Crystal & System & Functional & Remark & log₁₀(k$_{TST}$/s⁻¹) per bond (80 °C, [etchant] = 1 M) \\
\hline
aqueous cleavage of the Si-Cl bond of Si(OSiH3)2(OH)-Cl (a cluster model of SiO2 with leftover Cl) by water (helped by HF) & associative attack at 1 molar etchant, with 3 more water molecules included explicitly & PBE0-D3(BJ)/SMD//B3LYP-D4 & this method missed its lab check; the change with temperature is unreliable & 3.5 \\